triclinic Cd₁₅AuO₈Te₈ [P1] / r²SCAN / magnetic moment: 0.00 μB per atom
rhombohedral BiGeTe₃ [R-3], neutral Te vacancy, Te-rich / r²SCAN+rVV10 / formation energy: 1.29 eV
FeCoGe4 [Cmmm] / r²SCAN / shear modulus: 61 GPa / Young's modulus: 157 GPa
tetragonal In₅Bi₂Te [I4/mcm], (103)-oriented surface / r²SCAN+rVV10 / surface energy: 0.48 J/m²
cubic Na₆CdCl₈ [Fm-3m], (100)-oriented surface / r²SCAN+rVV10 / semilocal electron affinity: 2.24 eV / semilocal ionisation energy: 7.06 eV
monoclinic BiCuO₂ [P2₁/m] / HSE / calculated band gap: 1.83 eV
α-RbN₃ / derived from HSE06, and from the study of self-trapping (r²SCAN, with the carrier's self-interaction removed), with any spin-orbit correction / calculated band gap, with any spin-orbit shift, less the depth of the self-trapped hole's level: 4.17 eV
PrAg8Al4 [I4/mmm], (001) surface / r²SCAN / surface energy: 1.20 J/m²
orthorhombic UTiNb₂O₁₀ [Fddd], (001)-oriented surface / HSE06, as a correction to r²SCAN+rVV10 / ionisation energy by HSE06: 10.04 eV / electron affinity by HSE06: 6.04 eV
Mg2Cd3Se5 [Cmc21] / HSE / calculated band gap: 2.35 eV
AgMgGaTe3 [Cc] / r²SCAN+rVV10 / density: 5.18 g/cm³ / energy above competing phases: 24 meV/atom / cohesive energy: 3.11 eV/atom
corundum-type Mg₄Ta₂O₉ [P-3c1] / QSGW with the vertex / band gap by QSGW with the vertex: 7.93 eV / least direct gap by QSGW with the vertex: 7.93 eV